DFT results

## amorphous indium-zinc oxide (1:3 In:Zn), O atom (bonded to 1 In and 3 Zn; 3.47 Å from the defect) at an O vacancy (charge 0; the missing O was bonded to 1 In and 3 Zn; nearest metals Zn at 1.7 Å, In at 1.9 Å, Zn at 2.1 Å, Zn at 2.4 Å and Zn at 3.2 Å)
LAK on r2SCAN geometries results
remark: such values missed their lab check; a learned potential made the glass; it may ionize in a larger cell
NQCC C_Q for ¹⁷O: -2.48 MHz

## amorphous mixed oxide of indium, gallium and zinc in the atomic proportions 2:1:2, O atom (bonded to 1 In, 2 Ga and 1 Zn at 1.85 to 2.19 Å), defect-free, melt-quenched sample 1
DFT (r2SCAN) results
remark: such values missed their lab check; a learned potential made the glass
NQCC C_Q for ¹⁷O: 2.61 MHz
asymmetry parameter η of the electric field gradient tensor: 0.89